First-principles data

r²SCAN gives triclinic AgHf2BO6 (space group P-1) a net magnetic moment μ of 0.0 μB/atom.
r²SCAN gives the (001) surface of Ni2Pd16B3 (space group C2/m) an E_surf of 1.4 J m-2.
HSE06+D3 predicts that Zn6SbAs3 (space group Ia-3) has a formation energy per atom of -0.1 eV atom⁻¹.
r²SCAN gives hexagonal ordered Ba0.5Ca0.5S (space group P63/mmc) a cell volume per atom of 28 Å3/atom.
r²SCAN predicts that monoclinic ScRuMoO6 (space group Pc) has a net magnetic moment μ of 0.0 μB/atom.
r2SCAN+rVV10 predicts that a triclinic AgSbSe(110) slab (space group P-1) (remark: perhaps lowered by a distortion) has an E_surf of 0.5 J m-2.
r²SCAN predicts that orthorhombic BaHfTe2 (space group Cmcm) has a D_calc of 6.32 g/cm³, a formation energy with respect to competing phases of 86 meV/atom and an atomization energy per atom of 4.61 eV atom⁻¹.
r2SCAN+rVV10 predicts that Cu3Pd(P2O7)2 (space group P-1) has a largest atom-resolved magnetic moment of 0.70 Bohr magnetons, a saturation magnetic polarisation Js of 0.00 T and a FM stabilisation energy against the most favourable competing order of -13 meV per magnetic atom.
r²SCAN gives orthorhombic BiNbO4 (space group Cmc21) a bulk modulus B of 72 GPa.
HSE06 predicts that stannite-type Ag2ZnSnS4 has a computed smallest direct band-gap energy Eg,dir of 1.34 eV.
r²SCAN gives hexagonal TiAs (space group P63/mmc) a shear modulus of 79 GPa and a Young's modulus of 197 GPa.
r2SCAN+rVV10 gives Ti2Ni4P3 (space group P21/m) a D_calc of 6.61 g/cm³, a formation energy with respect to competing phases of -1 meV/atom, an atomization energy per atom of 5.41 eV atom⁻¹ and a DOS at the Fermi level of 0.54 per eV per atom.
r²SCAN predicts that rhombohedral MgTiO2 (space group R-3m) has a D_calc of 4.53 g/cm³, a formation energy with respect to competing phases of 172 meV/atom, an atomization energy per atom of 5.74 eV atom⁻¹ and a DOS at the Fermi level of 0.21 per eV per atom.
r²SCAN predicts that InRhTiO5 (space group Cc) has a formation energy per atom of -2.0 eV atom⁻¹.
HSE06 predicts that Fe3Ga5O12 (space group Pm) has a computed smallest direct band-gap energy Eg,dir of 3.78 eV.
r2SCAN+U gives tetragonal BaCu2O3 (space group I41/amd) a D_calc of 6.01 g/cm³.